Computed values

YCu2O4 (C2/c) / r²SCAN+rVV10 (remark: doubtful: the cells may differ in a second way, such as a distortion that only some of them made, so their differences needn't come from the stated change) / electronic DOS in a window of about ±0.4 eV centered on the Fermi energy: 0.230 states/eV per atom / spin polarization near EF: 88.00 % / largest atomic spin magnetic moment: 0.381 Bohr magnetons
Sc4Ir2In (R-3m) / r²SCAN / electronic DOS in a window of about ±0.4 eV centered on the Fermi energy: 0.527 states/eV per atom
MgCu5 (F-43m), neutral Mg-on-Cu antisite (6-fold site), 48-atom cell, Cu-rich / HSE06 (remark: doubtful: it includes the strain energy of another functional's geometry) / formation enthalpy: 0.5 eV
Au3SnBi2 (Fmmm) / optB88-vdW / electronic DOS in a window of about ±0.4 eV centered on the Fermi energy: 0.463 states/eV per atom
In3Ga3Se8 (R-3m), neutral Ga-on-Se antisite (next to 1 Ga and 3 In), 28-atom cell / PBEsol / electronic DOS in a window of about ±0.4 eV centered on the Fermi energy: 0.256 states/eV per atom
Hf3TaMn4 (P4/mmm), Nb substituting for Ta, 1 in 4 / r²SCAN (remark: doubtful: two programs disagree under PBEsol) / electronic DOS in a window of about ±0.4 eV centered on the Fermi energy: 0.885 states/eV per atom / total magnetization of the cell: 9.597 Bohr magnetons / largest atomic spin magnetic moment: 1.674 Bohr magnetons
Nb5C4N (R-3m), S replacing N, 1 in 4 / r²SCAN (remark: doubtful) / substitutional energy: 1.3 eV
CrCo3 (Pm-3m) / vdW-DF2 / V/N: 11 Å^3/atom
Ag2CdSnSe4 (I-42m), Bi replacing Se, 1 in 20 / HSE06 (remark: doubtful: the cell isn't fully relaxed) / computed largest energy gap near the Fermi level: 0.384 eV / computed energy of the lowest unoccupied state relative to the highest occupied state: 0.384 eV / total magnetization of the cell: 1 Bohr magnetons / largest atomic spin magnetic moment: 0.319 Bohr magnetons
SrNi2As2O8 (R-3), neutral vacant Ni site, 52-atom cell / r²SCAN / total magnetization of the cell: 12 Bohr magnetons / largest atomic spin magnetic moment: 1.627 Bohr magnetons
Mg2Co3CuO8 (R3m), neutral Cu-on-Mg antisite (6-fold site), 28-atom cell / r²SCAN / total magnetization of the cell: 5 Bohr magnetons / largest atomic spin magnetic moment: 0.897 Bohr magnetons
Ti4N (Pm-3m) / MS-PBEl / computed E_gap: 0.0 eV
HfSc2MnRu2 (I4/mmm) / vdW-DF2 (remark: doubtful: it includes the strain energy of another functional's geometry) / ΔH_mix relative to Sc3MnRu2 (P4/mmm) and Hf3MnRu2 (P4/mmm): 3.617 meV/atom
Zn2GeTe4 (I-42m), (101) facet, 10.6 Å film / r²SCAN / surface formation energy: 0.3 J/m2
zinc-blende aluminium arsenide (F-43m), neutral interstitial O atom, 32-atom cell, Al-rich / PBEsol / formation enthalpy: -1.7 eV
Ga4Se3S (C2/m) / r²SCAN+D3(BJ) / computed largest energy gap near the Fermi level: 1.617 eV / computed energy of the lowest unoccupied state relative to the highest occupied state: 1.617 eV
AuGaTe2 (I-42d), neutral vacant Au site, 32-atom cell / r²SCAN / computed energy of the lowest unoccupied state relative to the highest occupied state: 0.000 eV
SnSSe (C2/m) / rVV10 (remark: doubtful) / hole effective mass mh* harmonically averaged over directions: 0.712 mₑ
Rh7Ga (Fm-3m) / r²SCAN+SOC / electronic DOS in a window of about ±0.4 eV centered on the Fermi energy: 0.989 states/eV per atom
Hf6RuGa2 (P-62m), neutral vacant Ga site, 27-atom cell / r²SCAN / mean radial displacement of the defect's first coordination shell (positive outward): -0.011 angstrom / largest host-atom relaxation distance: 0.177 angstrom
LaScAgGa (F-43m), neutral vacant Ag site, 32-atom cell, from the pure elements / MACE-MPA-0 (machine-learned potential) / formation enthalpy: 0.8 eV
La2Cu6P3 (P-62m) / PET-OMat-S (machine-learned potential) / Voigt–Reuss–Hill shear modulus: 56.03 GPa / E_Hill: 142.6 GPa / C11: 169.6 GPa / C12: 70.29 GPa / C13: 69.37 GPa / C33: 182.0 GPa
Cd2Zn2S3Se (R3m), neutral vacant S site (next to 4 Cd), 32-atom cell / r²SCAN / mean radial displacement of the defect's first coordination shell (positive outward): -0.374 angstrom / largest host-atom relaxation distance: 0.481 angstrom
MnNi2Ga3 (P4/mmm), (101) facet, 10.5 Å film / r²SCAN / work function: 4.5 eV
Mg2Mn2TeSe3 (Fmm2) / HSE06 (remark: not the ground state; doubtful: it includes the strain energy of another functional's geometry) / ΔH_mix relative to MgMnTe2 (P-4m2) and MgMnSe2 (P-4m2): 10.31 meV/atom
Ti2WRu (P4/mmm) / MS0 (remark: doubtful: it includes the strain energy of another functional's geometry) / E_f: -0.4 eV per atom
Sc2MoO6 (P42/mnm) / HISS / electron effective mass: 2.37 mₑ
CsLi2BiBr6 (R-3) / HSE06 / unit-cell parameter a: 7.039 angstrom / lattice parameter c: 26.28 angstrom / crystal density: 3.689 g/cm³ / nearest-neighbor distance averaged over all atoms: 2.842 angstrom / shortest nearest-neighbor distance: 2.737 angstrom
LaY5As6 (C2/m) / PBEsol / electronic DOS in a window of about ±0.4 eV centered on the Fermi energy: 0.126 states/eV per atom
MgSc2SnO6 (R3), Zn replacing Mg, 1 in 4 / PET-OMat-S (machine-learned potential) / substitutional energy: 2.8 eV
SnNi2Se3 (P-3m1), (0001) facet, 5.1 Å film / r²SCAN-L / electronic DOS in a window of about ±0.2 eV centered on the Fermi energy: 0.656 states/eV per atom
lanthanum sulfofluoride (LaSF) (Pnma), O replacing F, 1 in 8 / TASK / total magnetization of the cell: 0.996 Bohr magnetons / largest atomic spin magnetic moment: 0.361 Bohr magnetons